Computed values

bare monoclinic ZrO2(-111), Zr atom (in C6H18N3Zr; bonded to 3 N, and to 3 O of the surface) of reacted Zr(NMe2)4 (split into C6H18N3Zr (on O and Zr) and C2H6N (on Zr)), coverage 0.75 per nm² by PBEsol ΔSCF on r2SCAN+rVV10 geometries (remark: not checked against measurements; other products may be lower; less sure for a transition metal in a compound) -> core-level Zr 3d5/2 binding-energy shift (relative to Zr bonded to 4 N in gaseous Zr(NMe2)4) 0.93 eV